Calculated properties

formula	space group	method	result
monoclinic NbVO<sub>4</sub>	C2	r2SCAN+U shifted to the HSE06 gap	calculated excess of the optical onset over the energy gap 0.01 eV; energy at which direct absorption first reaches 10 per micrometre 2.50 eV; direct absorption coefficient at 589 nm 4.5 per μm; theoretical maximum power conversion efficiency of a 0.5 μm thick solar cell from direct absorption 27.6 %
trigonal La<sub>2</sub>Y	P-3m1	r2SCAN	fractional change in magnetic moment per fractional change in volume 1.74; bulk modulus B 26.2 GPa
orthorhombic SrMgAg<sub>2</sub>Ge	Imm2	r2SCAN	cell volume per atom 23 Å3/atom
rhombohedral Y<sub>2</sub>Ni<sub>3</sub>Ru	R-3m	r2SCAN	compression modulus 141 GPa